IrMg4Sr (space group Pmma); DFT-r2SCAN; real part of the relative permittivity at 633 nm -8.4; optical dielectric constant (imaginary part, 633 nm) 11